Task: estimate the PBEsol+DMFT result for the (110) surface of ZrIrPdAl (F-43m) (6.7 Å film).
Answer: maximum dynamically screened moment of a d shell in the paramagnetic state 0.020 Bohr magnetons, maximum instantaneous local moment of a d shell 0.782 Bohr magnetons and mass enhancement m*/m 1.006

Q: What does PBEsol+DMFT give for a MnFe2Ge(110) slab (F-43m, no. 216) (4.0 Å slab)?
A: The maximum dynamically screened moment of a d shell in the paramagnetic state is 3.123 Bohr magnetons and the maximum instantaneous local moment of a d shell is 3.378 Bohr magnetons.